Calculated properties

* AlH3(N(CH3)3) adsorbed on Al-terminated γ-TiAl(110) precovered with 3.7 CH3CH(CH3)O per nm², 1.37 nm² cell: optB88-vdW//rev-vdW-DF2 (remark: the same calculation in rev-vdW-DF2 missed its lab check on clean surfaces; the layer rearranges into a higher form than its reference, and a lower one may exist; it may split as it lands; the search may have missed a lower arrangement of the layer) binding energy to the surface (negative if bound) -0.71 eV, change in adsorbate binding energy from the clean surface (positive = weakened, negative = strengthened) 1.11 eV
* a-Y2O3, one Ar atom, at one cell's lowest site, centred 1.04 Å from the nearest atom of the undisturbed glass, closest contact Ar to O 2.84 Å: r²SCAN on r²SCAN+rVV10 geometries (remark: not checked against measurements; a learned potential made the glass; bonds of the glass change) incorporation energy relative to the isolated gas species (negative if bound) 0.86 eV
* Cl-precovered (10.3 atoms/nm²), Si-terminated C54-TiSi2(111) with adsorbed SiH2I2, 1.36 nm² cell: RPBE//rev-vdW-DF2 (remark: the same calculation in rev-vdW-DF2 missed its lab check on clean surfaces; the surface itself rearranges; the layer rearranges into a lower form than its reference; a pose with a barely broken bond is lower; an adsorbed state may be short-lived; it may split as it lands; the layer has a lower arrangement that the search missed; may include a further rebuilding of the surface; it binds differently on the clean surface) change in adsorbate binding energy from the clean surface (positive = weakened, negative = strengthened) -0.03 eV
* α-AlF3(11-20) slab, reaction Al(TMEDA)* + 3 F* → Al vacancy + AlF3(TMEDA)(g) (TMEDA = tetramethylethylenediamine) at a top Al atom (originally bonded to 5 F), 1.39 nm² cell: r²SCAN+rVV10 (remark: not checked against measurements) energy change on desorption of the etch product 5.13 eV
* amorphous In-Ga-Zn oxide (In:Ga:Zn = 2:1:2), O atom (bonded to 2 In, 1 Ga and 1 Zn; to 2 In and 1 Ga without the defect; 2.94 Å from the defect) at an O vacancy holding two H (charge 0; as two H on metals; the missing O was bonded to 1 In, 1 Ga and 1 Zn; nearest metals Ga at 1.7 Å, Zn at 2.1 Å, In at 2.2 Å, Zn at 3.4 Å and Ga at 3.5 Å): HSE06 on r²SCAN geometries (remark: such values missed their lab check; a learned potential made the glass) C_Q (e²qQ/h) of ¹⁷O -3.17 MHz
* reaction Pt(CH3)3(Cp)* → Pt(CH3)3* + (Cp)* on Si-terminated PtSi(011) (axes b < a < c) precovered with 5.7 Cl per nm², 1.58 nm² cell: r²SCAN+rVV10//rev-vdW-DF2 (remark: the same calculation in rev-vdW-DF2 missed its lab check on clean surfaces' barriers; the surface itself rearranges; the layer rearranges into a higher form than its reference, and a lower one may exist; DFT didn't follow the whole path) activation energy from the adsorbed reactant 1.11 eV, transition-state energy relative to the gas-phase reactant 0.63 eV
* reaction Al(CH3)3* → Al(CH3)2* + CH3* on Al-terminated RuAl(100) precovered with 2.5 Me-amd per nm², 1.61 nm² cell, Me-amd: N,N'-dimethylacetamidinate: rev-vdW-DF2 (remark: this method puts whole depositions too far uphill) reaction energy for separately adsorbed reactants and products 0.08 eV
* a-In-Zn-O (cation ratio In:Zn = 1:1), O atom (neighbours Zn at 2.05 Å (which has 4 O), In at 2.11 Å (4 O), Zn at 2.14 Å (5 O), Zn at 2.14 Å (5 O); 2.36 Å from the defect) at an O vacancy with one H 4.6 Å away (charge -1; as H on metal; the missing O was bonded to 3 In and 1 Zn; the metals nearest to the vacant site are In at 1.7 Å, In at 2.3 Å, In at 2.5 Å, In at 2.5 Å and Zn at 3.5 Å): HSE06 on r²SCAN geometries (remark: such values missed their lab check; a learned potential made the glass; it may ionize in a larger cell; metals trap two of the electrons, and in HSE06 such forms are almost never as stable as charge +1) C_Q (e²qQ/h) of ¹⁷O -3.43 MHz, electric field gradient asymmetry parameter 0.66
* hydroxyl-terminated α-Al2O3(1-102) (4.1 terminal + 4.1 bridging OH per nm²), ordered monolayer of the aminosilane C12H29NSi (O-H* + R-SiMe2(NMe2) → O-SiMe2R* + HNMe2, R = octyl), 2.05 molecules per nm², 1 per cell: BEEF-vdW on rev-vdW-DF2 geometries (remark: this kind of calculation missed its lab check; such changes were mostly too negative) work function shift ΔΦ on coating (vacuum-level step, excluding band bending) 0.19 eV
* β-Si3N4(10-10) (NH2: 4.5 nm⁻², NH: 4.5 nm⁻²), band of the bend of NH bonded to Hf and Si (one mode per cell) at the reacting site after the step N-H* + Hf(NMe2)4 → N-Hf(NMe2)3* + HNMe2, 1.3 nm² cell: r²SCAN+rVV10 (remark: not checked against measurements; the product may have lower forms) integrated IR absorption intensity per cell, polarised along the surface normal 79 km/mol
* ordinary bond between two Si atoms near the SiO2/Si(001) boundary in model 2, 1.9 Å into the Si from interface 1, total charge 0, reaction: Si-Si + HF → Si-F + H-Si: HISS (remark: one path at one site in one model; an end point may not be fully relaxed; the path dips below its start; the reactants have a lower arrangement; not checked against measurements) E_a (forward) 1.75 eV, ΔE = E_final − E_initial -1.00 eV
* a-Ga-Zn-O (cation ratio Ga:Zn = 1:2), Zn atom (bonded to 4 O; 2.44 Å from the defect) at interstitial H (charge -1; as a hydroxyl; nearest metals Ga at 2.3 Å, Zn at 2.4 Å, Zn at 2.6 Å, Zn at 2.7 Å and Zn at 3.0 Å): LAK on r²SCAN geometries (remark: such values missed their lab check; a learned potential made the glass; metals trap two of the electrons, and in HSE06 such forms are almost never as stable as charge +1; includes a lasting rearrangement of the glass) zinc-67 quadrupolar coupling C_Q -23.8 MHz
* hydrogen interstitial close to the amorphous Al2O3/amorphous SiO2 interface, 4.7 Å into the amorphous SiO2 from interface 1, bonded to 1 O at charge +1, bonded to 1 Si at charge -1, Fermi level at the VBM of amorphous Al2O3, against H2 molecules: HISS (remark: one site in one model; not converged with the cell's size; not checked against measurements) formation energy (q = -1) 5.93 eV
* baddeleyite (zirconium dioxide), Nb_Zr-V_Zr associate, in its lowest form at each charge: HSE06 hybrid DFT (remark: not checked against measurements) Ω_rel for q = -3 with E_F at the valence-band maximum 2.1 Å3, relaxation volume in charge state -3 with the Fermi level at the conduction band minimum 3.8 Å3, change in formation energy per unit tensile biaxial strain in the (001) plane for charge state -3 with the Fermi level at the valence band maximum -195 meV/%, dE_f/dε (uniaxial stress ∥ [100], tensile ε > 0, q = -3, E_F = E_VBM) -131 meV/%
* amorphous InGaZnO4 with no adsorbates, band of the Ga-C stretch of CH3 bonded to Ga (one mode per cell) at the reacting site after the step AlMe2* → AlMe* + Me* (earlier: AlMe3 monomer dissociates at its bond to Me), 1.2 nm² cell: DFT (PBEsol) (remark: not checked against measurements; one small patch, and a learned potential made the glass; the product may have lower forms; rough, from few k-points) IR intensity per cell summed over both in-plane directions 50 km/mol
* bare Cu2O (111) substrate, C atom (in C5HF6O2; bonded to O and 2 C; one of 2 alike) of reacted hexafluoroacetylacetone (enol) (split into C5HF6O2 (on Cu) and H (on O)), coverage 0.81 per nm²: r²SCAN ΔSCF on r²SCAN+rVV10 geometries (remark: not checked against measurements; another termination may be more stable; the surface is metastable, as it has a lower form; includes a rearrangement of the slab; other products may be lower) initial-state part of the C 1s shift (relative to C bonded to O and 2 C in gaseous Hhfac, a mean over 2 such atoms) 0.10 eV
* bare InP (110) substrate, C atom (bonded to 3 H and N; one of 2 alike) of intact adsorbed SiMe3(NMe2), coverage 0.68 per nm²: HSE06 ΔSCF on r²SCAN+rVV10 geometries (remark: its lab check passed, but had no case like this) C 1s core-level binding energy (CLBE, from the surface's pre-adsorption vacuum level, aligned to one measured peak) 290.55 eV
* NiAl (Pm-3m), Y migration by the vacancy mechanism, on Al's site, paired with a vacancy of Al: r2SCAN meta-GGA (remark: in the lowest pair an atom of Ni has filled the Al vacancy and left its own site empty) Q_Bader(Y), lowest-energy state 1.51 e, magnetic moment of the yttrium atom in the minimum-energy configuration 0 μ_B, defect-induced volume change upon relaxation, lowest-energy state 6.9 Å3, minimum Y-Ni distance in the ground state 2.56 angstrom, minimum Y-Al distance in the ground state 2.90 angstrom
* tungsten diselenide, Se primary knock-on atom (PKA), 2H polytype, bonded to 3 W, 168-atom cell at 0 K, at r2SCAN+rVV10's lattice, kicked about 3° off [11-20], 47° from pointing at a bonded neighbour, on a line that passes 0.2 Å from the Se atom 3.3 Å ahead, one trajectory after a recoil of 29.7 eV: HSE06 on r²SCAN geometries (remark: not checked against measurements) E_stored (relaxed defect configuration) 6.86 eV
* the reactant complex of the gas-phase abstraction Ru(cod)(CO)3 + H → Ru(cyclo[CH2CH2CHCHCH2CHCHCH])(CO)3 + H2, doublet; cod: 1,5-cyclooctadiene: PBE0-D3(BJ)//ωB97X-D3(BJ) (remark: not checked against measurements) enthalpy relative to the separated reactants at 298 K -102.8 kJ mol⁻¹
* a-In-Ga-O (cation ratio In:Ga = 1:1), O atom (bonded to 4 Ga; to 3 Ga without the defect; 2.28 Å from the defect) at an O vacancy holding two H (charge +2; as one H on metal and a hydroxyl; the missing O was bonded to 3 Ga; nearest metals Ga at 1.9 Å, Ga at 2.0 Å, Ga at 2.4 Å, In at 3.3 Å and Ga at 3.3 Å): HSE06 on r²SCAN geometries (remark: such values missed their lab check; a learned potential made the glass) C_Q (e²qQ/h) of ¹⁷O 2.81 MHz
* wurtzite aluminum nitride (P6_3mc, #186), Mo_Al defect, charge +2, spin 1/2, about Cs symmetry, nucleus: N with 1 Mo at 1.88 Å and 3 Al at 1.95 to 2.01 Å, 1.88 Å from the atom with the most spin: HSE06 hybrid DFT ¹⁴N isotropic hyperfine coupling constant -2.55 MHz, ¹⁴N dipolar HFCC A_dip (A∥ = A_iso + 2A_dip) 1.70 MHz, ¹⁴N NQCC 0.52 MHz, asymmetry parameter η 0.83, net spin within the atom's Voronoi cell 0.017 electrons, PAW-sphere s spin population of the atom -0.001 electrons
* aqueous conversion of [VF2(OH)(H2O)3] (octahedral, triplet) to [VF2(OH)(H2O)2] (trigonal bipyramidal, triplet), balanced by liquid water: PBE0-D3(BJ)/SMD//B3LYP-D4 with no outer waters (remark: not checked against measurements) change in standard Gibbs free energy at 25 °C -0.8 kJ mol⁻¹
* clean CoSi2(111) surface with Si–Co–Si trilayer termination, Nb atom (in Cl3Nb; bonded to 3 Cl, and to 4 Si and 3 Co of the surface) of reacted NbCl5 (split into Cl3Nb (on Co and Si) and 2 × Cl (on Si)), coverage 0.91 per nm²: PBEsol ΔSCF on r²SCAN+rVV10 geometries (remark: its lab check passed, but had no case like this; its calibration, in a metal, may not carry over; other products may be lower; less sure for a transition metal in a compound) BE(Nb 3d5/2) relative to the Fermi edge with single-line experimental calibration 203.65 eV